DFT results

When CoPdSi2 (P21) (+1% biaxial strain in the (001) plane) is calculated with PBEsol, the density of states within about 0.2 eV of the Fermi energy is 0.450 states/eV per atom.
When AgNiSi4 (P4/mmm) (-1% biaxial strain in the (001) plane) is calculated with PBEsol, the density of states within about 0.2 eV of the Fermi energy is 0.374 states/eV per atom, the elastic strain energy is 1.336 meV per atom and the average in-plane stress (tensile positive) is -1.145 GPa.
When Pt4AgCuIn2 (P4/mmm) (-4.5% uniaxial strain along [110], other dimensions held) is calculated with LDA, the density of states within about 0.2 eV of the Fermi energy is 0.232 states/eV per atom, the elastic strain energy is 37.60 meV per atom and the uniaxial tensile stress (negative in compression) is -18.58 GPa.
We ran PBE on InLiPt2 (P4/mmm) (on the lattice of Pt2CuIn) and found that its density of states within about 0.2 eV of the Fermi energy is 0.303 states/eV per atom and its Fermi velocity averaged over the Fermi surface is 8.229 10⁵ m/s.
We ran r2SCAN+rVV10 on PtSe4Ta (P2/m) (at 2 GPa) and found that its density of states within about 0.2 eV of the Fermi energy is 0.532 states/eV per atom.
When AgMgNa4 (I422) is calculated with WC, the density of states within about 0.2 eV of the Fermi energy is 0.416 states/eV per atom.
When BaCPd2Se (P4mm) (+2% biaxial strain in the (100) plane) is calculated with LDA, the density of states within about 0.2 eV of the Fermi energy is 0.365 states/eV per atom.
In the lab, FeLaO3 (Pnma) shows an ordered moment of 4.6 μB (for Fe). We ran revPBE on cubic perovskite FeLaO3 and found that its density of states within about 0.2 eV of the Fermi energy is 0.443 states/eV per atom, its near-E_F spin polarization is -51.96 % and its maximum site-projected spin moment is 2.680 μ_B.
We ran PBEsol on cubic antiperovskite CMgNi3 (+1.6% uniaxial strain along [001]) and found that its density of states within about 0.2 eV of the Fermi energy is 0.884 states/eV per atom.
We ran PBE on PtCu3 (Pm-3m) (at 2.5 GPa) (remark: doubtful) and found that its density of states within about 0.2 eV of the Fermi energy is 0.447 states/eV per atom and its Fermi velocity averaged over the Fermi surface is 5.295 10⁵ m/s.
We ran PBE on Co7Fe2Pt (P3m1) and found that its density of states within about 0.2 eV of the Fermi energy is 1.067 states/eV per atom, its near-E_F spin polarization is -67.96 % and its maximum site-projected spin moment is 2.509 μ_B.
We ran LDA on AgAu2Cu (P4/mmm) and found that its density of states within about 0.2 eV of the Fermi energy is 0.294 states/eV per atom and its Fermi velocity averaged over the Fermi surface is 10.58 10⁵ m/s.
When HfO4W (Cmmm) is calculated with LDA, the density of states within about 0.2 eV of the Fermi energy is 0.752 states/eV per atom.
We ran PBE on Cl3PY2 (P4/mmm) (-4.5% biaxial strain in the (100) plane, other dimensions held) and found that its density of states within about 0.2 eV of the Fermi energy is 0.202 states/eV per atom, its elastic strain energy is 63.26 meV per atom and its average in-plane stress (tensile positive) is -9.425 GPa.
We ran r2SCAN+rVV10 on Mo2W (P-3m1) (+3.6% biaxial strain in the (0001) plane) and found that its density of states within about 0.2 eV of the Fermi energy is 0.530 states/eV per atom, its Fermi velocity averaged over the Fermi surface is 7.326 10⁵ m/s, its elastic strain energy is 58.49 meV per atom and its average in-plane stress (tensile positive) is 15.76 GPa.
When Co3Fe4Ni (Im-3m) (-4.5% uniaxial strain along [001]) is calculated with PBE, the density of states within about 0.2 eV of the Fermi energy is 1.013 states/eV per atom, the near-E_F spin polarization is -70.94 %, the maximum site-projected spin moment is 2.752 μ_B, the elastic strain energy is 5.442 meV per atom and the uniaxial tensile stress (negative in compression) is -4.051 GPa.